Q: What does DFT-r2SCAN give for the Σ3(552)/(112)[1-10] asymmetric tilt GB in bcc W?
A: The shortest tungsten-tungsten distance is 2.49 Å.